hybrid DFT (HSE06) run on monoclinic HfO2 in P21/c, Ta on Hf's site next to Zr on Hf's site finished: binding energy (positive if they attract) (Ta_Hf(+1) + Zr_Hf(0) → Ta_Hf–Zr_Hf(+1)) = 0.01 eV, binding energy (positive if they attract) (Ta_Hf(0) + Zr_Hf(0) → Ta_Hf–Zr_Hf(0)) = 0.01 eV, binding energy (positive if they attract) (Ta_Hf(-1) + Zr_Hf(0) → Ta_Hf–Zr_Hf(-1)) = 0.04 eV
PBE0 run on bixbyite In2O3 in Ia-3, Hf on In's site next to Ti on In's site finished: binding energy (positive if they attract) (Hf_In(+1) + Ti_In(+1) → Hf_In–Ti_In(+2)) = -0.24 eV
hybrid DFT (HSE06) run on HfZrO4 in Pc, F on O's site next to Si on Hf's site, an ordered alloy (remark: some electrons of F_O–Si_Hf(-5) may be the host's own; F_O–Si_Hf(-5) may not be converged; some electrons of Si_Hf(-2) may be the host's own) finished: binding energy (positive if they attract) (F_O(-1) + Si_Hf(-2) + 2 e⁻ → F_O–Si_Hf(-5)) = 0.91 eV
hybrid DFT (HSE06) run on monoclinic zirconium oxide, nearest-neighbor Al_Zr–H_i pair finished: binding energy (positive if they attract) (Fermi level at mid-gap) = 0.78 eV, binding energy (positive if they attract) (Fermi level at the conduction band's bottom) = 0.09 eV, binding energy (positive if they attract) (between neutral defects) = 4.88 eV
hybrid DFT (HSE06) run on gallium(III) nitride, nearest-neighbor In_Ga–In_Ga pair finished: binding energy (positive if they attract) (Fermi level at the valence band's top) = -0.06 eV, binding energy (positive if they attract) (Fermi level at mid-gap) = -0.06 eV, binding energy (positive if they attract) (Fermi level at the conduction band's bottom) = -0.06 eV, binding energy (positive if they attract) (between neutral defects) = -0.06 eV
hybrid DFT (HSE06) run on wurtzite ZnO in P63mc, Cu on Zn's site next to a vacancy of O finished: binding energy (positive if they attract) (Fermi level at the valence band's top) = 0.40 eV, binding energy (positive if they attract) (Fermi level at mid-gap) = 0.60 eV, binding energy (positive if they attract) (Fermi level at the conduction band's bottom) = 0.92 eV, binding energy (positive if they attract) (between neutral defects) = 0.16 eV
hybrid DFT (HSE06) run on α-quartz silicon dioxide in P3_221, trigonal, nearest-neighbor C_O–Cu_i pair (remark: C_O–Cu_i(+3) may not be converged; the host may rearrange around C_O–Cu_i(+3)) finished: binding energy (positive if they attract) (C_O(+2) + Cu_i(+1) → C_O–Cu_i(+3)) = -1.52 eV
DFT (r2SCAN) run on alpha-aluminium oxide, nearest-neighbor V_Al–H_i pair (remark: the host may rearrange around v_Al–H_i(+2); the host may rearrange around v_Al(+1); v_Al can rearrange into a lower defect) finished: binding energy (positive if they attract) (v_Al(+1) + H_i(+1) → v_Al–H_i(+2)) = 1.35 eV